1. CdIn3GeN5 in P21: HSE06 least vertical distance from the electrons' band to the next, near its edge, in HSE06 1.72 eV, least vertical distance from the electrons' band to the next, near its edge, in HSE06, up to 5 eV 1.72 eV
2. Tl₂Ge₂O₇ in P2₁/c, #14, carriers: electrons: HSE06 least vertical distance from the electrons' band to the next, near its edge, in HSE06 2.27 eV, least vertical distance from the electrons' band to the next, near its edge, in HSE06, up to 5 eV 2.27 eV